Simulation summary

We ran DFT (r2SCAN) on an O atom (bonded to 1 In, 1 Ga and 1 Zn; 2.68 Å from the defect) at an O vacancy holding two H (charge 0; as two H on metals; the missing O was bonded to 2 Ga and 2 Zn; nearest metals Ga at 1.8 Å, Zn at 2.1 Å, Ga at 2.7 Å, Zn at 2.7 Å and Zn at 3.6 Å) in amorphous InGaZnO4 of low density (5.24 g/cm³) (remark: such values missed their lab check; a learned potential made the glass; includes a lasting rearrangement of the glass) and found that its ¹⁷O quadrupole coupling constant (C_Q) is 5.39 MHz and its quadrupolar asymmetry parameter ηQ is 0.55.